Calculated properties

monoclinic ZrTi3Si4 (Pm, no. 6), Al at the Si position (Al_Si) (site 1 of 4), 6.25% Al doping
functional: PBEsol
N(E) within ~0.4 eV of EF: 0.405 states/eV per atom

MnP-type nickel monosilicide (Pnma, no. 62), (100) surface plane, 10.2 Å thin film
functional: PBEsol
E_vac − EF: 4.88 eV
expt.: NiSi (Pnma): work function 4.84 eV (approximate value)

cubic Li2AuGa (F-43m, no. 216)
functional: r²SCAN
formation enthalpy: -0.55 eV/atom

monoclinic Ta2Nb4N3 (C2/m, no. 12)
functional: PET-OMAD-S (machine-learned potential)
G_Hill: 109.7 GPa
polycrystalline Young's modulus (Hill): 285.9 GPa
maximum phonon frequency at Γ (simulation cell): 598.5 cm⁻¹
excess enthalpy over a mechanical mixture of P-31m Nb2N and P-31m Ta2N: -8.022 meV atom⁻¹
polycrystalline Poisson's ratio ν (Hill average): 0.304
longitudinal acoustic velocity (polycrystalline average): 5.984 km s⁻¹